amorphous InGaZnO4, O atom (bonded to 1 In, 2 Ga and 1 Zn; 3.37 Å from the defect) at interstitial H (charge -1; as a hydroxyl; nearest metals Zn at 2.4 Å, In at 2.6 Å, In at 2.6 Å, Zn at 2.8 Å and In at 3.2 Å) by DFT-r2SCAN (remark: not checked against measurements; a learned potential made the glass; it may ionize in a larger cell; metals trap two of the electrons, and in HSE06 such forms are almost never as stable as charge +1; includes a lasting rearrangement of the glass; without the cell's charged background, about 0.2 eV higher per unit of positive charge; with the core hole its sign may differ) → O 1s XPS binding energy shift (initial-state approximation) referenced to the mean of all O sites in the defect-free film 0.11 eV, defect-induced initial-state shift in the O 1s binding energy of the same atom -0.03 eV